Computed values

According to r²SCAN molecular dynamics, the recoil ejection of Mg from the surface of clean MgO(100) (kick 50° from the outward normal at a random open azimuth to the Mg atom, which has 5 Mg-O bonds to the surface and lies 0.04 Å below the highest atom, 1.41 nm² cell at 0 K, one trajectory after a recoil of 18.21 eV) has a vertical rise Δz of Mg at 6.9 fs of 0.52 angstrom, a vertical rise Δz of Mg at 13.82 fs of 1.04 angstrom, a vertical rise Δz of Mg at 20.59 fs of 1.55 angstrom, a vertical rise Δz of Mg at 28.21 fs of 2.06 angstrom, a vertical rise Δz of Mg at 36.98 fs of 2.56 angstrom and a vertical rise Δz of Mg at 47.12 fs of 3.03 angstrom.